According to PBEsol, a neutral Al-on-Cu antisite (12-fold site) in AlCu [P21/m] (32-atom cell) has a mean outward relaxation of the nearest neighbours around the defect of 0.030 angstrom and a largest displacement of a host atom of 0.179 angstrom.
At the PBEsol level, a neutral Ta-on-Ru antisite in TiTaRu2 [P4/mmm] (32-atom cell) shows a mean outward relaxation of the nearest neighbours around the defect of 0.018 angstrom and a largest displacement of a host atom of 0.046 angstrom.
At the PBE+D3(BJ) level, a neutral Sn-on-Se antisite (next to 3 Sn) in HfSnS2Se2 [P3m1] (24-atom cell) shows a mean outward relaxation of the nearest neighbours around the defect of 0.103 angstrom and a largest displacement of a host atom of 0.664 angstrom.
At the PBEsol level, a neutral Fe vacancy in NaFeO2 [P41212] (32-atom cell) shows a mean outward relaxation of the nearest neighbours around the defect of 0.369 angstrom and a largest displacement of a host atom of 0.729 angstrom.
According to PBEsol, the neutral Al vacancy (V(Al)) (site 2 of 2) in ordered Ga₀.₂₅Al₀.₇₅N [C222] (in-plane biaxial strain of -2.4%, (110) orientation (pseudocubic {100}), 32-atom simulation cell) (remark: doubtful: the cell, or its vacuum, may be too small for this result) has a mean outward relaxation of the nearest neighbours around the defect of 0.492 angstrom and a largest displacement of a host atom of 0.814 angstrom.
At the PBEsol level, the neutral W vacancy (V(W)) in WCrO₄ [P4̄2₁m] (supercell size: 24 atoms) shows a mean outward relaxation of the nearest neighbours around the defect of 0.103 angstrom and a largest displacement of a host atom of 0.251 angstrom.
At the PBE level, the neutral N vacancy (V(N)) (next to 6 Mo) in ordered W₀.₂₅Mo₀.₇₅N [P6̄m2] (supercell size: 32 atoms) shows a mean outward relaxation of the nearest neighbours around the defect of -0.008 angstrom and a largest displacement of a host atom of 0.066 angstrom.
At the rev-vdW-DF2 level, a neutral Mo antisite on the Te site (Mo(Te)) (site 3 of 3) in ordered MoSe₀.₅Te₁.₅ [P3m1] (supercell size: 24 atoms) shows a mean outward relaxation of the nearest neighbours around the defect of -0.155 angstrom and a largest displacement of a host atom of 0.157 angstrom.
At the rev-vdW-DF2 level, a neutral Te vacancy (next to 3 Y) in Ge2Y2Te5 [P-3m1] (36-atom cell) shows a mean outward relaxation of the nearest neighbours around the defect of 0.018 angstrom and a largest displacement of a host atom of 0.098 angstrom.
At the PBEsol level, the neutral P vacancy (V(P)) in SrCuP [P6₃/mmc] (supercell size: 24 atoms) shows a mean outward relaxation of the nearest neighbours around the defect of 0.254 angstrom and a largest displacement of a host atom of 0.254 angstrom.
According to PBEsol, the neutral In vacancy (V(In)) (next to 1 P and 3 Sb) in In₂AlPSb₂ [P3m1] (supercell size: 24 atoms) has a mean outward relaxation of the nearest neighbours around the defect of -0.475 angstrom and a largest displacement of a host atom of 0.566 angstrom.
According to r2SCAN, a neutral Ru antisite on the Si site (Ru(Si)) in ordered RuGe₀.₇₅Si₀.₂₅ [R3] (supercell size: 32 atoms) has a mean outward relaxation of the nearest neighbours around the defect of 0.064 angstrom and a largest displacement of a host atom of 0.309 angstrom.
At the PBE+D3(BJ) level, a neutral S antisite on the W site (S(W)) (site 2 of 3) in ordered W₀.₇₅Mo₀.₂₅S₂ [Pmm2] (supercell size: 24 atoms) shows a mean outward relaxation of the nearest neighbours around the defect of 0.014 angstrom and a largest displacement of a host atom of 0.064 angstrom.
According to PBEsol, the neutral Ga vacancy (V(Ga)) in FeGa₂Te₄ [P4̄2m] (supercell size: 28 atoms) (remark: not the ground state) has a mean outward relaxation of the nearest neighbours around the defect of -0.479 angstrom and a largest displacement of a host atom of 0.664 angstrom.
At the PBE level, the neutral Mg vacancy (V(Mg)) in ordered Mg₀.₅Zn₀.₅O [Cmmm] (supercell size: 32 atoms) shows a mean outward relaxation of the nearest neighbours around the defect of 0.233 angstrom and a largest displacement of a host atom of 0.301 angstrom.
According to PBEsol, the neutral Cd vacancy (V(Cd)) in MgCd₃Zn₄O₈ [P3m1] (supercell size: 32 atoms) has a mean outward relaxation of the nearest neighbours around the defect of 0.061 angstrom and a largest displacement of a host atom of 0.174 angstrom.
According to PBEsol, the neutral As vacancy (V(As)) in ordered AlP₀.₅As₀.₅ [P4̄m2] (supercell size: 64 atoms) has a mean outward relaxation of the nearest neighbours around the defect of -0.299 angstrom and a largest displacement of a host atom of 0.375 angstrom.
According to PBEsol, the neutral Cu vacancy (V(Cu)) in WMoCuAl₅ [P4/mmm] (supercell size: 32 atoms) has a mean outward relaxation of the nearest neighbours around the defect of -0.016 angstrom and a largest displacement of a host atom of 0.021 angstrom.
According to LDA, a neutral Si-on-Ge antisite (site 2 of 4) in Ge4Si [C2/m] (30-atom cell) has a mean outward relaxation of the nearest neighbours around the defect of -0.038 angstrom and a largest displacement of a host atom of 0.039 angstrom.
According to PBEsol, a neutral In-on-P antisite (next to 3 Ga and 1 In) in InGaP2 [P3m1] (36-atom cell) has a mean outward relaxation of the nearest neighbours around the defect of 0.181 angstrom and a largest displacement of a host atom of 0.204 angstrom.
At the PBEsol level, a neutral Ge antisite on the Si site (Ge(Si)) in ordered Si₀.₅Ge₀.₅ [Iba2] (supercell size: 32 atoms) shows a mean outward relaxation of the nearest neighbours around the defect of 0.051 angstrom and a largest displacement of a host atom of 0.069 angstrom.
At the PBEsol level, a neutral Hf antisite on the Nb site (Hf(Nb)) (site 1 of 3) in HfZr₂Nb₃N₆ [Pm] (supercell size: 24 atoms) shows a mean outward relaxation of the nearest neighbours around the defect of 0.020 angstrom and a largest displacement of a host atom of 0.022 angstrom.
According to PBEsol, a neutral Ti vacancy (next to 4 C and 2 N) in Ti4C3N [Pm-3m] (32-atom cell) has a mean outward relaxation of the nearest neighbours around the defect of 0.066 angstrom and a largest displacement of a host atom of 0.094 angstrom.
According to PBE, a neutral S vacancy in LiGaSSe [P3m1] (36-atom cell) has a mean outward relaxation of the nearest neighbours around the defect of 0.326 angstrom and a largest displacement of a host atom of 0.370 angstrom.